Simulation summary

| formula | case | theory | remark | result |
|---|---|---|---|---|
| clean (111) surface of copper | reaction [C3H2N2]H* + HfCl4 → [C3H2N2]HfCl3* + HCl at a full inhibitor layer of imidazole (bound by imidazole → C3H3N2* + ½ H2; 6.1 per nm²), lateral cell area: 1.48 nm² | r2SCAN+rVV10 | - | Bader atomic charge of the N atom taking part in the reaction, at the transition state -1.26 e; Bader atomic charge of the H atom taking part in the reaction, at the transition state 0.39 e; Bader atomic charge of the Hf atom taking part in the reaction, at the transition state 2.40 e; Bader atomic charge of the Cl atom taking part in the reaction, at the transition state -0.39 e |
| bare Ru(0001) | reaction [C6H5N]H* + Ru(acac)3 → [C6H5N]Ru(acac)2* + Hacac (Ru(acac)3 = tris(acetylacetonato)ruthenium) at a full inhibitor layer of aniline (bound by aniline → C6H6N* + ½ H2; 1.9 per nm²), 1.57 nm² cell | r2SCAN+rVV10 | - | Bader atomic charge of the N atom taking part in the reaction, at the transition state -1.18 e; Bader atomic charge of the H atom taking part in the reaction, at the transition state 0.61 e; Bader atomic charge of the Ru atom taking part in the reaction, at the transition state 1.51 e; Bader atomic charge of the O atom taking part in the reaction, at the transition state -1.23 e |
| pristine TiN(100) | reaction [C6H5N]H* + MoO2(acac)2 → [C6H5N]MoO2(acac)* + Hacac (MoO2(acac)2 = bis(acetylacetonato)dioxomolybdenum) at a full inhibitor layer of aniline (bound by aniline → C6H6N* + ½ H2; 4.5 per nm²), less one molecule per cell,, lateral cell area: 1.78 nm² | r2SCAN+rVV10 | its electronic state is in doubt | Bader atomic charge of the N atom taking part in the reaction, at the transition state -1.31 e; Bader atomic charge of the H atom taking part in the reaction, at the transition state 0.60 e; Bader atomic charge of the Mo atom taking part in the reaction, at the transition state 2.52 e; Bader atomic charge of the O atom taking part in the reaction, at the transition state -1.20 e |
| amorphous SiO$_2$ with 4.1 OH/nm² | reaction [C4H12NSi]* + Mo(MeCp)(CO)2(NO) → [C4H12NSi]Mo(MeCp)(CO)(NO)* + CO (Mo(MeCp)(CO)2(NO) = dicarbonyl(methylcyclopentadienyl)(nitrosyl)molybdenum) at a full inhibitor layer of bis(dimethylamino)dimethylsilane (bound by SiMe2(NMe2)2 + H* → SiC4H12N* + C2H7N; 2.1 per nm²), less one molecule per cell,, lateral cell area: 1.45 nm² | r2SCAN+rVV10 | an unconfirmed saddle; one patch of a glass that a learned potential made; the reference layer relaxed to a lower form; the slab has a lower form | Bader atomic charge of the N atom taking part in the reaction, at the transition state -1.45 e; Bader atomic charge of the Mo atom taking part in the reaction, at the transition state 1.55 e; Bader atomic charge of the C atom taking part in the reaction, at the transition state 0.99 e |
| amorphous HfO2 with 6.7 OH per nm² | reaction [C6H5N]H* + LaCp3 → [C6H5N]La(C5H5)2* + CpH (LaCp3 = tris(cyclopentadienyl)lanthanum) at a full inhibitor layer of aniline (bound by aniline + OH* → C6H6N* + H2O; 4.2 per nm²), less one molecule per cell,, 1.19 nm² cell | r2SCAN+rVV10 | one patch of a glass that a learned potential made | Bader atomic charge of the N atom taking part in the reaction, at the transition state -1.42 e; Bader atomic charge of the H atom taking part in the reaction, at the transition state 0.20 e; Bader atomic charge of the La atom taking part in the reaction, at the transition state 1.91 e; Bader atomic charge of the C atom taking part in the reaction, at the transition state -0.18 e |
| amorphous Al$_2$O$_3$ with no terminating surface groups | reaction [C6H5N]H* + Ru(EtCp)2 → [C6H5N]Ru(EtCp)* + EtCpH (Ru(EtCp)2 = bis(ethylcyclopentadienyl)ruthenium) at a full inhibitor layer of aniline (bound by aniline → C6H6N* + H*; 2.7 per nm²), less one molecule per cell,, lateral cell area: 1.11 nm² | r2SCAN+rVV10 | one patch of a glass that a learned potential made | Bader atomic charge of the N atom taking part in the reaction, at the transition state -1.49 e; Bader atomic charge of the H atom taking part in the reaction, at the transition state 0.30 e; Bader atomic charge of the Ru atom taking part in the reaction, at the transition state 0.78 e; Bader atomic charge of the C atom taking part in the reaction, at the transition state -0.18 e |
| bare W(110) | reaction C8H10N* + H2O → PhNMe2 + OH* at a full inhibitor layer of N,N-dimethylaniline (bound by PhNMe2 → C8H10N* + ½ H2; 2.0 per nm²), 1.48 nm² cell | r2SCAN+rVV10 | - | Bader atomic charge of the N atom taking part in the reaction, at the transition state -1.10 e; Bader atomic charge of the O atom taking part in the reaction, at the transition state -1.20 e; Bader atomic charge of the H atom taking part in the reaction, at the transition state 0.36 e |
| amorphous Si3N4 with 4.3 NH2 and 4.3 NH per nm², carrying the product of N-H* + Ru(dmpd)2 → N-Ru(dmpd)* + Hdmpd | reaction Ru(dmpd)* + H2 → RuH(dmpd)* + H* (with that H on an atom that held the fragment), lateral cell area: 1.16 nm² | r2SCAN+rVV10 | one patch of a glass that a learned potential made; the precursor's own reaction is doubtful; the slab has a lower form | Bader atomic charge of the N atom taking part in the reaction, at the transition state -1.64 e; Bader atomic charge of the Ru atom taking part in the reaction, at the transition state 0.84 e |
| AlN(0001), with NH2 on three in four of the top Al atoms and NH3 on the rest, carrying the product of Mo(cht)(CO)3 → Mo(cht)(CO)2* + CO | reaction Mo(cht)(CO)2* + H2 → Mo(cht)(CO)2(H2) (which leaves the surface), 1.00 nm² cell | r2SCAN+rVV10 | an unconfirmed saddle; the polar slab has an unscreened field | Bader atomic charge of the N atom taking part in the reaction, at the transition state -1.54 e; Bader atomic charge of the Mo atom taking part in the reaction, at the transition state 1.31 e |